Calculated properties

formula; space group; method; result
TiFe₄Rh; F4̄3m; r2SCAN; "magnetisation 1.53 T; spin polarisation at Fermi level -67 %"
ZrFe₄Pt; F4̄3m; r2SCAN; "magnetisation 1.38 T; spin polarisation at Fermi level -63 %"
BaCd2F7; I4/mmm; r2SCAN; "magnetisation 0.085 T; spin polarisation at Fermi level -100 %"
MgCd₂PuO₆; R3; r2SCAN+U; magnetisation 0.18 T
Fr2NaCu2Cl6; C2/m; r2SCAN+rVV10; "magnetisation 0.037 T; spin polarisation at Fermi level -100 %"
VFe₄Au; F4̄3m; r2SCAN; "magnetisation 1.12 T; spin polarisation at Fermi level -65 %"
LiCr2SbO6; R3; r2SCAN+U; magnetisation 0.68 T
C₄H₁₇MnN₃O₁₀S; P1̄; r2SCAN+U+rVV10; magnetisation 0.18 T
VFe₆Pd₁₂; R3̄; r2SCAN; "magnetisation 0.89 T; spin polarisation at Fermi level -52 %"
K5VI8; Cmmm; r2SCAN+U+rVV10; magnetisation 0.036 T
CoNi₁₄As; Amm2; r2SCAN; "magnetisation 0.74 T; spin polarisation at Fermi level -67 %"
Mn₅Sb₂; Ibam; r2SCAN; "magnetisation 0.13 T; spin polarisation at Fermi level -54 %"
Ca₂UHfN₄; P2/m; r2SCAN; "magnetisation 0.18 T; spin polarisation at Fermi level 44 %"
K₄Pu₃HfTe₈; R3̄m; r2SCAN+rVV10; "magnetisation 0.33 T; spin polarisation at Fermi level 100 %"
V₅CrMn₄; P4/mmm; r2SCAN; "magnetisation 0.11 T; spin polarisation at Fermi level -22 %"
C6H10GdN3O11P2; C2/c; r2SCAN+rVV10; magnetisation 0.24 T
Ti₂CrNi; Fm3̄m; r2SCAN; "magnetisation 0.033 T; spin polarisation at Fermi level 23 %"
Eu(H₂PO₄)₂; P1; r2SCAN+rVV10; magnetisation 0.52 T
Cr2Se3; R-3m; r2SCAN+rVV10; magnetisation 0.69 T
LuFe₄Ge₂; Pnnm; r2SCAN; "magnetisation 1.09 T; spin polarisation at Fermi level -9 %"
Gd₂Ru₂Ir₃B₄; Fmmm; r2SCAN; "magnetisation 1.05 T; spin polarisation at Fermi level 45 %"
La₈Co₄In; C2/m; r2SCAN; "magnetisation 0.018 T; spin polarisation at Fermi level -3 %"
GdAl; Pbcm; r2SCAN; "magnetisation 1.85 T; spin polarisation at Fermi level 32 %"
TlPuSn₂Cl₈; P1̄; r2SCAN+rVV10; magnetisation 0.16 T
WNi₁₄Ga; P4/mmm; r2SCAN; "magnetisation 0.40 T; spin polarisation at Fermi level -71 %"
Ba₂InGe; Amm2; r2SCAN; "magnetisation 0.042 T; spin polarisation at Fermi level -40 %"
MnPdTe₄; P2/m; r2SCAN+rVV10; "magnetisation 0.26 T; spin polarisation at Fermi level 50 %"
FeCo₈Ir₂; C2/m; r2SCAN; "magnetisation 1.75 T; spin polarisation at Fermi level -59 %"
Ag₆Mn₃Cl₁₄; P3; r2SCAN+U; "magnetisation 0.27 T; spin polarisation at Fermi level 79 %"
vanadium tribromide; P1̄; r2SCAN+U+rVV10; magnetisation 0.21 T
CuFeAlO4; P4122; r2SCAN+U; "magnetisation 0.67 T; spin polarisation at Fermi level 100 %"
V₃O₄F₂; Pmn2₁; r2SCAN+U; magnetisation 0.61 T